The reaction P-O + CH3OH → P-OCH3 + H-O of one molecule with one P-O bond in phosphosilicate glass (P/Si molar ratio 0.125, simulated as Si32P4O74) (at one 1.59 Å bond picked for a low product, with the attacked P bonded to 4 O, and the leaving O to 2 P at an angle of 132° to the bond, with the molecule beside it, before it reacts) was studied in r2SCAN+rVV10 (remark: the glass is a bond-switching model), where its Bader charge on P at the site of attack equals 3.76 e, its Bader charge of the leaving oxygen equals -1.56 e, its Bader charge of the molecule-derived O equals -1.21 e and its Bader charge of the transferred hydrogen equals 0.64 e.